| formula | symmetry | method | √⟨u_c²⟩ of Li at 298 K [Å] | rms displacement of Li perpendicular to c at 298 K [Å] | √⟨u_c²⟩ of Ca at 298 K [Å] | rms displacement of Ca perpendicular to c at 298 K [Å] | √⟨u_c²⟩ of Os at 298 K [Å] | rms displacement of Os perpendicular to c at 298 K [Å] |
|---|---|---|---|---|---|---|---|---|
| LiCa3OsO6 | R-3c | r2SCAN | 0.106 | 0.162 | 0.076 | 0.079 | 0.055 | 0.058 |